First-principles data

Q: What does r2SCAN+rVV10 give for K<sub>3</sub>P<sub>7</sub>S<sub>19</sub> (P2<sub>1</sub>)?
A: The magnetization M is 0.00 Bohr magnetons per atom.

Task: estimate the HSE06 result for KCoF<sub>4</sub> (Cmcm).
Answer: magnetization M 0.00 Bohr magnetons per atom

Task: estimate the r2SCAN result for Pt8Pb (I4/mmm).
Answer: magnetization M 0.00 Bohr magnetons per atom

Task: estimate the r2SCAN+U result for Fe(OH)F (Pnma).
Answer: magnetization M 0.00 Bohr magnetons per atom

Task: estimate the r2SCAN+U+rVV10 result for cubic perovskite TlMnCl3 (Pm-3m).
Answer: magnetization M 0.00 Bohr magnetons per atom

Task: estimate the r2SCAN+rVV10 result for Ca(SH)Br (P6<sub>3</sub>mc).
Answer: magnetization M 0.00 Bohr magnetons per atom

Q: What does r2SCAN give for Mn<sub>2</sub>Ni<sub>4</sub>GaSn (P4/mmm)?
A: The magnetization M is 1.20 Bohr magnetons per atom.

Q: What does r2SCAN+rVV10 give for FeMgCsSeS2 (Cmcm)?
A: The magnetization M is 0.00 Bohr magnetons per atom.

Task: estimate the optB86b-vdW result for SnO (Pca2<sub>1</sub>).
Answer: magnetization M 0.00 Bohr magnetons per atom

Q: What does PBE give for NbS<sub>2</sub>Br<sub>2</sub> (C2/m)?
A: The magnetization M is 0.00 Bohr magnetons per atom.

Q: What does r2SCAN+rVV10 give for BaGeCl<sub>6</sub> (P6<sub>3</sub>/m)?
A: The magnetization M is 0.00 Bohr magnetons per atom.

Q: What does r2SCAN+rVV10 give for Li<sub>2</sub>MgSiSe<sub>4</sub> (Pc)?
A: The magnetization M is 0.00 Bohr magnetons per atom.